DFT results

When the aluminum–boron complex (Al_C–B_C) in diamond (carbon) (global-minimum configuration found for each charge state) is calculated with DFT (r2SCAN), the relaxation volume in charge state 0 is 11.0 Å3, the dE_f/dε for biaxial strain in the (001) plane, tension positive, q = 0 is -551 meV/%, the lowest slope of formation energy vs. tensile strain among defect orientations, uniaxial stress along [110], charge 0 is -333 meV/% and the dE_f/dε for uniaxial stress ∥ [110] (ε > 0 in tension, q = 0, max. over orientations) is -211 meV/%.
We ran HSE06 ΔSCF on r2SCAN+rVV10 geometries on a surface N atom (bonded to 3 H and Al; donating 3 H bonds to N; level with the surface's top heavy atom; one of 3 alike) of AlN(0001), with NH2 on three in four of the top Al atoms and NH3 on the rest (remark: its lab check passed, but had no case like this; the slab has an unscreened polarization field; the slab's own field lowers the top's lines by roughly 0.55 eV against the substrate's) and found that its ΔBE(N 1s) vs. the substrate peak is 2.67 eV.
We ran DFT (r2SCAN) on the aluminum–sodium complex (Al_Zn–Na_Zn) in ZnO (zinc oxide) (in the q = 0 charge state) (remark: such values missed their lab check) and found that its O 1s initial-state CLS (binding-energy scale, perfect-crystal reference) of one atom at a distance of 1.1 Å from the defect centre is -0.35 eV, its O 1s ΔBE (initial state, defective minus perfect crystal, 2-atom average at 2.4 Å from the defect center) is 0.40 eV, its initial-state O 1s ΔBE referenced to the defect-free host (1 atom, distance to defect center 2.7 Å, algebraic minimum over 2 nonequivalent sites at that distance) is -0.86 eV, its initial-state O 1s core-level binding energy shift relative to the pristine crystal for an atom 2.7 Å from the defect center (higher value of 2 inequivalent site types at that distance) is -0.78 eV, its O 1s initial-state CLS (binding-energy scale, perfect-crystal reference) of one atom at a distance of 3.3 Å from the defect centre is 0.39 eV and its initial-state O 1s ΔBE referenced to the defect-free host (1 atom, distance to defect center 3.6 Å, algebraic minimum over 2 nonequivalent sites at that distance) is -0.91 eV.
When the gas-phase ion-pair formation e⁻ + InCl3 → InCl2⁺ + Cl⁻ + e⁻ is calculated with CCSD(T)//ωB97X-D3(BJ) (remark: not checked against measurements), the 0 K thermochemical threshold energy is 8.27 eV.
When the initial uptake of tricarbonyl(2,3-dimethylbutadiene)ruthenium after the inhibitor acetic acid (100 Pa; a layer with a one-molecule gap in each cell wherever it stays) on clean TiN(100) slab versus an a-Si3N4 slab with mixed termination (4.3 NH2 + 4.3 NH per nm²) (precursor pressure of 10 Pa) is calculated with transition-state theory on optB88-vdW//r2SCAN+rVV10 (no better than guessing on published processes) (remark: r2SCAN+rVV10 missed its lab check on sticking probabilities; first steps on ideal surfaces, not a film's selectivity; one patch of a glass that a learned potential made; the limits are for a further step that takes 1 s or no time; the slab has a lower form; this approach missed its lab check on selectivity; uptake on Si3N4 is rough; uptake on TiN(100) may be too low), the lower limit of log10 of the uptake rate on TiN(100) over that on Si3N4 at 150 °C is -2.2, the lower limit of log10 of the uptake rate on TiN(100) over that on Si3N4 at 250 °C is -4.8, the lower limit of log10 of the uptake rate on TiN(100) over that on Si3N4 at 350 °C is -6.3, the upper limit of the base-10 logarithm of the uptake rate on TiN(100) relative to Si3N4 at 150 °C is 10.7, the upper limit of the base-10 logarithm of the uptake rate on TiN(100) relative to Si3N4 at 250 °C is 8.2 and the upper limit of the base-10 logarithm of the uptake rate on TiN(100) relative to Si3N4 at 350 °C is 6.5.
We ran PBE0-D3(BJ)//ωB97X-D3(BJ) on the gas-phase dissociative electron attachment e⁻ + Ga(vinyl)2 → Ga(vinyl) + C2H3⁻ (remark: not checked against measurements) and found that its 0 K thermochemical threshold energy is 1.26 eV.
We ran scalar-relativistic r2SCAN on an isolated pair of neutral Cl and Ge atoms (lowest electronic state found, relative to the separate atoms) (remark: not checked against measurements) and found that its interatomic potential energy U(r) at r = 0.2 Å is 10198.4 eV, its interatomic potential energy U(r) at r = 0.25 Å is 6289.5 eV, its interatomic potential energy U(r) at r = 0.3 Å is 4057.8 eV, its interatomic potential energy U(r) at r = 0.35 Å is 2750.0 eV, its interatomic potential energy U(r) at r = 0.4 Å is 1950.5 eV and its interatomic potential energy U(r) at r = 0.45 Å is 1435.1 eV.
When Cl interstitial in an amorphous In-Zn mixed oxide (In:Zn = 5:1 by moles of metal) (for EF at the CB minimum and ½Cl2 as the reservoir, at the position where Cl settles at charge -1 as chloride, with bond distances to In of 2.56, 2.76 and 2.94 Å) is calculated with DD-PBE0 (remark: a learned potential made the glass; not checked against measurements; one site in one model), the E_form, charge state -1 is -0.78 eV.
We ran RPBE + transition-state theory with a kT/h prefactor on a regular In-O bond near the interface of amorphous SiO2 on amorphous InGaZnO4 (model 2) (0.2 Å into the amorphous SiO2 from interface 2, total charge 0, reaction: In-O + H2O → In-OH + H-O) (remark: one path at one site in one model; the bonds that change differ from those named; not checked against measurements) and found that its log10 kr (s⁻¹, ZPE-corrected, T = 125 °C) is 8.6 and its log10 kr (s⁻¹, ZPE-corrected, T = 400 °C) is 10.6.
When oxygen at an interstitial site (O_i) in Ge (germanium) is calculated with DD-RSH-CAM (remark: a further charge may be stable; a lower state may be missing; this method missed its lab check), the only stable charge state is 0.00 e.
When the etch step (*Si)SiBr3 → *SiBr + SiBr2(g) (SiBr2 leaving) on Si(111), with one H on each top Si atom (1.15 nm² cell) is calculated with r2SCAN+rVV10 (remark: this method missed its lab check on desorption), the E_rxn to the isolated products is 1.80 eV and the E_des(product) is 0.34 eV.
When the nearest metal to an H on metal at an O vacancy holding two H (charge 0) in amorphous In-Ga-Zn oxide (In:Ga:Zn = 1:3:2) is calculated with DFT (r2SCAN) (remark: such values missed their lab check; a learned potential made the glass; some sites aren't minima in HSE06; some sites include a lasting rearrangement of the glass), the mean absolute ⁷¹Ga NQCC (C_Q) across 8 sites where that atom is Ga is 18.2 MHz, the ⁷¹Ga QCC magnitude (C_Q), min. of 8 sites where the metal is Ga is 8.0 MHz, the ⁷¹Ga QCC magnitude (C_Q), max. of 8 sites where the metal is Ga is 28.4 MHz and the 1σ spread of the ⁷¹Ga NQCC (C_Q, absolute value) across 8 Ga-occupied sites is 7.9 MHz.
When P21/c HfO2 with 12.5% of the cations replaced by La and 6.25% by Mo (relaxed lattice parameters and positions (zero stress), one Hf26La4Mo2O64 SQS, no configurational averaging) is calculated with HSE06 on r2SCAN+rVV10 geometries (remark: not checked against measurements; the monoclinic phase is strongly distorted), the ΔE vs. Pca2_1 is -51.5 meV per formula unit.
When nickel incorporated on the carbon sublattice (Ni_C) in 4H-silicon carbide (#186) (4H, C(k) site, q = +2, off-center Ni (vacancy-interstitial-like), no phonon-carrier scattering, orientational average) is calculated with HSE06 (partly with r2SCAN force constants) + T-matrix and Boltzmann transport (remark: the same calculation in r2SCAN missed its lab check on dopants that give free carriers; the defect's scattering is probably a little low; rough, as it's largely extrapolated to long waves; from a small supercell, whose images affect the defect strongly), the lattice thermal conductivity at 300 K for a defect concentration of 1 × 10²¹ cm⁻³ is 52.6 W/m-K.
We ran HSE06 ΔSCF on r2SCAN+rVV10 geometries on a surface O atom (bonded to H and Zr, and to Si of the adsorbate; donating an H bond to Cl; 0.5 Å above the adsorbate-free surface's top heavy atom) beside reacted SiMe3Cl (split into C3H9Si (on O) and Cl (on Zr)) on hydroxylated monoclinic ZrO2(-111), with 4.5 bridging OH per nm² (coverage 0.75 per nm²) (remark: its lab check passed, but had no case like this; other products may be lower) and found that its O 1s binding energy (referenced to the vacuum level of the adsorbate-free surface, calibrated to one measured line) is 537.18 eV and its ΔBE(O 1s) vs. the substrate peak is 2.55 eV.
When a Si atom (in BrSi; bonded to Br, and to 2 Ru of the surface) of reacted SiBr4 (split into BrSi (on Ru), 2 × Br (on Al and Ru) and Br (on Ru)) on pristine RuAl (110) facet (coverage = 1.00/nm2) is calculated with RPBE ΔSCF on r2SCAN+rVV10 geometries (remark: not checked against measurements; other products may be lower), the ΔEB(Si 2p3/2) relative to Si bound to 4 Br in SiBr4(g), with the adsorbate-free work function φ added to the Fermi-referenced EB is -5.05 eV.
When the reaction O-H* + Ru(dmbd)(CO)3 → O-Ru(CO)3(dmbd·H)* (Ru(dmbd)(CO)3 = tricarbonyl(2,3-dimethylbutadiene)ruthenium) at a full inhibitor layer of acetic acid (bound by AcOH + OH* → C2H3O2* + H2O; 3.4 per nm²), less one molecule per cell, on a-SiO2 slab with 4.1 surface OH per nm² (1.45 nm² surface unit cell, gas-phase pressure of 10 Pa) is calculated with transition-state theory on ωB97M-V//r2SCAN+rVV10 (remark: not checked against measurements; one patch of a glass that a learned potential made; the product can fall back, so it assumes a further step that takes 1 s; the slab has a lower form; with estimated vibrations), the common logarithm of the net per-site reaction rate in s⁻¹ at 150 °C, competition from other reactions ignored is -10.0, the common logarithm of the net per-site reaction rate in s⁻¹ at 250 °C, competition from other reactions ignored is -10.2 and the common logarithm of the net per-site reaction rate in s⁻¹ at 350 °C, competition from other reactions ignored is -11.0.
We ran r2SCAN+rVV10//rev-vdW-DF2 on the Langmuir–Hinshelwood reaction between Al(N(CH3)2)2* and ScI3* yielding Al(N(CH3)2)2I* and ScI2* on the Al/Sc-terminated Al3Sc(111) slab (remark: this method puts whole depositions too far uphill) and found that its reaction energy for separately adsorbed reactants and products is 0.78 eV.
When the CsCl-type NiAl(110) / 4 atomic planes of bcc Mo(110) / CsCl-type NiAl(110) junction (bottom layer first, near-coincidence cell with 4, 6 and 4 surface unit cells, strain no more than 2.5%, twist angles between neighbouring crystals' close-packed directions θ1 = 16°, θ2 = 16°) is calculated with RPBE (remark: the same calculation in r2SCAN missed its lab check; an idealized interface), the work of adhesion per unit area between molybdenum and the upper NiAl crystal is 3.15 J m-2.
When WOF4* + AlH2* → WOF3* + AlH2F* on W(110) is calculated with r2SCAN+rVV10//rev-vdW-DF2 (remark: this method puts whole depositions too far uphill), the reaction energy for separately adsorbed reactants and products is -1.84 eV.
We ran hybrid DFT (HSE06) on interstitial H atom in the vicinity of the a-Al2O3/a-SiO2 interface (distance to interface 2 = 4.9 Å, in a-Al2O3, CN(O) = 1 at q = +1, CN(Al) = 2 at q = -1) (remark: one site in one model; a metastable level; includes a wider rearrangement of the stack; the H stays a proton, with its electrons on the stack's own atoms; not converged with the cell's size; this method missed its lab check) and found that its E(0/-1) − EV, with EV of amorphous Al2O3 is 2.06 eV, its Ec − E(0/-1), amorphous Al2O3 is 3.37 eV, its E(0/-1) − EV, with EV of amorphous SiO2 is 2.55 eV and its Ec − E(0/-1), amorphous SiO2 is 4.92 eV.
When the reaction HfCp(NMe2)3 → Hf(C5H5)(NMe2)2* + NMe2* (HfCp(NMe2)3 = (cyclopentadienyl)tris(dimethylamido)hafnium) at a full inhibitor layer of ethanethiol (bound by EtSH → C2H5S* + ½ H2; 6.1 per nm²), less one molecule per cell, on Cu(111) (clean surface) (lateral cell area: 1.48 nm²) is calculated with rev-vdW-DF2//r2SCAN+rVV10 (remark: not checked against measurements; a surface atom is drawn up, over an unknown barrier; from a constrained structure, not a true saddle), the ΔE‡ relative to the separated reactants is 2.08 eV, the activation barrier relative to the adsorbed state is 2.66 eV and the change in transition-state energy due to the inhibitor (inhibited − uninhibited, most favorable site on each) is 2.27 eV.
When OH⁻-mediated Ge–Si bond scission in the SiGe model cluster Ge(GeH3)2(OH)-SiH3 in water (explicit solvation by 3 further H2O, 1 mol dm⁻³ etchant, by an associative mechanism) is calculated with ωB97M-V/SMD//B3LYP-D4 (remark: this method missed its lab check; the change with temperature is unreliable; ωB97M-V's barriers for Ge and SiGe are far above those from measured etch rates), the Gibbs energy of activation at 80 °C taken as the largest increase from the reactants or any preceding minimum is 98.0 kJ mol⁻¹ and the lg(k/s⁻¹) per bond from Eyring theory at 80 °C and c(etchant) = 1 mol/L is -1.6.
When the gas-phase dissociation Hf(NH2)2(NMe2) → Hf(NH2)(NMe2) + NH2 is calculated with ωB97M-V//ωB97X-D3(BJ) (remark: not checked against measurements), the dissociation energy at 0 K is 4.25 eV.
When wurtzite AlN with silicon substituted on 6.25% of cation sites and a compensating cation-vacancy concentration of 2.08% of cation sites (relaxed lattice parameters and positions (zero stress), one Al44Si3N48 SQS, no configurational averaging) is calculated with r2SCAN+rVV10 (remark: this method missed its lab check), the εxx^∞ (x ⊥ c) is 4.20 and the high-frequency dielectric constant parallel to the c axis is 4.39.
We ran optB88-vdW//r2SCAN+rVV10 on the reaction RuO4 → RuO4* (in which the surface's Si-N bond parts) at a full inhibitor layer of trichloro(propyl)silane (bound by Si(nPr)Cl3 + H* → SiC3H7Cl2* + HCl; 2.6 per nm²) on a-Si3N4 slab terminated by NH2 (4.3 nm⁻²) and NH (4.3 nm⁻²) (lateral cell area: 1.16 nm²) (remark: not checked against measurements; from a constrained structure, not a true saddle; its edge-sharing tetrahedra may be unusually reactive; its electronic state is in doubt; one patch of a glass that a learned potential made; the slab has a lower form) and found that its ΔE‡ relative to the separated reactants is 3.50 eV, its activation barrier relative to the adsorbed state is 4.03 eV and its change in transition-state energy due to the inhibitor (inhibited − uninhibited, most favorable site on each) is 3.32 eV.
When an In atom (bonded to 5 O; 3.64 Å from the defect) at an O vacancy holding one H (charge +1; as H on metal; the missing O was bonded to 1 In, 1 Ga and 1 Zn; nearest metals Ga at 2.0 Å, In at 2.3 Å, Zn at 2.5 Å, Ga at 2.8 Å and Ga at 3.2 Å) in glassy InGaZnO4 is calculated with DFT (r2SCAN) (remark: such values missed their lab check, which had only other elements; a learned potential made the glass), the ¹¹⁵In quadrupolar coupling constant C_Q is 112 MHz and the EFG tensor asymmetry is 0.45.
We ran r2SCAN on r2SCAN+rVV10 geometries on a surface Ti atom (bonded to 5 N, and to N of the adsorbate; 0.1 Å below the adsorbate-free surface's top heavy atom) beside intact adsorbed 1,2,4-triazole on pristine TiN (100) facet (coverage = 0.86/nm2) and found that its Bader atomic charge q(Ti) in the electronic ground state is 1.86 e and its Q_Bader of Ti (final state, incl. core-hole charge) is 1.49 e.
When randomly distributed Ru vacancies in tetragonal Ru2Al3 (#139) (defect-to-lattice-site ratio 6.0:100, corresponding to 15% of the ruthenium positions) is calculated with DFT (PBEsol), the electronic density of states at the Fermi energy, N(EF) is 0.33 states/(eV atom).
We ran r2SCAN+rVV10 on an Al atom (bonded to 3 C, and to 3 Mo of the surface) of intact adsorbed AlMe3 on bare Mo(110) slab (coverage = 0.89/nm2) (remark: at best metastable, as a reacted form is lower) and found that its length of the shortest aluminum–carbon bond is 2.00 Å, its longest Al-C bond distance is 2.02 Å, its shortest adsorbate–surface Al–Mo distance is 2.70 Å, its length of the longest bond from aluminum to surface molybdenum is 2.73 Å and its height h above the top non-H atom of the adsorbate-free slab is 2.2 Å.
We ran r2SCAN-D4/SMD//B3LYP-D4 on the breaking of the Si-N bond by F⁻(aq) in silicon nitride modeled as the cluster Si(NH2)2F-NHSiH3 (associative pathway, second alternative to the lowest one located, 4 additional explicit waters, etchant concentration 1 mol/L) (remark: this method missed its lab check; ωB97M-V's Si-N barriers are far below those from measured etch rates) and found that its Gibbs energy of activation at 25 °C taken as the largest increase from the reactants or any preceding minimum is 73.1 kJ mol⁻¹.
We ran r2SCAN+rVV10 on the band of the O-H stretch of hydrogen-bonded OH bonded to two Al (one mode per cell) at the reacting site after the step O-H* + MoOCl4 → O-MoOCl3* + HCl on hydroxylated α-Al2O3(0001) (15.3 bridging OH/nm²) (lateral cell size 1.4 nm²) (remark: such values missed their lab check in r2SCAN+rVV10; the product may have lower forms; rough for a hydrogen-bonded group) and found that its anharmonic frequency (Morse estimate) is 3512 cm⁻¹.